Calculated properties

Q: What does HSEsol, of the electrons alone, at long wavelengths give for the silver bismuth oxide AgBi3O6 (P2/m)?
A: The refractive index is 2.530 and the birefringence is 0.276.

Q: What does r2SCAN+rVV10 give for a (110) slab of magnesium aluminum tin arsenide MgAl2SnAs4 (I-42m)?
A: The surface energy is 0.9 J/m2.

Task: estimate the isotropic Eliashberg theory in r2SCAN result for ordered Hf0.5Zr0.5N (P4/mmm).
Answer: superconducting temperature by isotropic Eliashberg theory in r2SCAN 13.4 K

Task: estimate the r2SCAN+rVV10 result for the gadolinium scandium oxide Gd3ScO6 (Cmc21).
Answer: density 7.31 g/cm³, energy above competing phases 56 meV/atom and cohesive energy 7.18 eV/atom